Simulation summary

1. half-Heusler RuHfSb, (110) slab, 4.4 Å thick film: HSE (remark: doubtful: it includes the strain energy of another functional's geometry) E$_{surf}$ 1.55 J/m2
2. TiCs$_{2}$ClBr$_{5}$ [I4mm, no. 107], (100) slab, 11.2 Å thick film: LDA (remark: doubtful: it includes the strain energy of another functional's geometry) E$_{surf}$ 0.14 J/m2
3. K2CdSnS4 [I-42m], (100) surface, 15.4 Å film: r²SCAN E$_{surf}$ 0.25 J/m2
4. CsH [P6$_{3}$/mmc, no. 194], (10-10) slab, 7.4 Å thick film: r²SCAN E$_{surf}$ 0.18 J/m2
5. CuCo$_{4}$Sc$_{5}$ [P4/mmm, no. 123], (110) slab, 8.7 Å thick film: r2SCAN+rVV10 E$_{surf}$ 2.02 J/m2
6. Zn$_{6}$Y$_{2}$Ge$_{3}$ [P-62m, no. 189], (10-10) slab, 6.5 Å thick film: r²SCAN E$_{surf}$ 1.10 J/m2
7. In$_{3}$Ir [Pnma, no. 62], (100) slab, 3.7 Å thick film: r²SCAN E$_{surf}$ 0.74 J/m2
8. PtCo$_{4}$Ir [P-3m1, no. 164], (10-10) slab, 4.5 Å thick film: PET-OMat-S (machine-learned potential) E$_{surf}$ 2.21 J/m2
9. antipolar orthorhombic ZrO$_{2}$, (010) slab, 15.1 Å thick film: r²SCAN E$_{surf}$ 1.87 J/m2; vs measured: ZrO2 (monoclinic, P21/c): mean surface energy = 2.9 J/m² (surface enthalpy, hydrated surface, averaged over facets, calorimetry on nanoparticles)
10. WZ AlAs, (11-20) slab, 6.0 Å thick film: PET-OMAD-S (machine-learned potential) E$_{surf}$ 0.75 J/m2
11. CuUPO [P4/nmm, no. 129], (100) slab, 3.7 Å thick film: r²SCAN (remark: doubtful: it includes the strain energy of another functional's geometry) E$_{surf}$ 1.17 J/m2
12. GaIn$_{2}$Mg$_{5}$ [I4/mmm, no. 139], (100) slab, 6.7 Å thick film: PET-OMAD-S (machine-learned potential) E$_{surf}$ 0.62 J/m2